Formula	Space group	Functional	Density of states within about 0.4 eV of the Fermi level [states/eV per atom]
Ca1 Ir1 Ni1	C2/m	HSEsol	0.467
Ca1 Mg2 Pt1	Pnma	GGA-PBEsol	0.476
Mo4 S1 Se15 Ti2 W2	P1	rev-vdW-DF2	0.372
As1 In7 N3 P3	Cm	r²SCAN+SOC	0.038